DFT results

At the r²SCAN on HSE06 geometries level, a substitutional La impurity at the Zr site in tetragonal zirconium(IV) silicate (ZrSiO₄) (I4₁/amd) (spin-1/2 center with charge 0 and roughly C1 symmetry) (remark: the defect's images may have set the spin's place) shows a total lanthanum spin population of 0.01 electrons, a total oxygen spin population of 1.03 electrons, a total silicon spin population of -0.01 electrons and a total zirconium spin population of -0.02 electrons.
At the r²SCAN on HSE06 geometries level, a substitutional Ni impurity at the La site in hexagonal lanthanum(III) oxide (P-3m1) (spin-1/2 center with charge -2 and roughly C1 symmetry) shows a total lanthanum spin population of -0.02 electrons, a total nickel spin population of 0.94 electrons and a total oxygen spin population of 0.08 electrons.